Crystal	Symmetry	Functional	Result
MgTi4GaN2	P-6m2	DFT (r2SCAN)	EFG V_zz (Mg) -1.80 ×10²¹ V/m²; η of the EFG at Mg 0.00; modulus of the magnesium nuclear quadrupole coupling e²Qq/h 8.65 MHz; highest ν_NQR(Mg) 2.60 MHz; EFG V_zz (Ga) -15.1 ×10²¹ V/m²; η of the EFG at Ga 0.00
InGa2Bi2	P4/mbm	r2SCAN+rVV10	EFG V_zz (In) 3.55 ×10²¹ V/m²; η of the EFG at In 0.00; modulus of the indium nuclear quadrupole coupling e²Qq/h 66.3 MHz; highest ν_NQR(In) 11.0 MHz; EFG V_zz (Ga) -0.71 ×10²¹ V/m²; η of the EFG at Ga 0.82